PW91 gives AlAs2Ga2N [No. 6] (remark: doubtful: it includes the strain energy of another functional's geometry) an E_mix (ref. Ga2AlN3 and Ga2AlAs3, both Pm) of 226.3 meV/atom.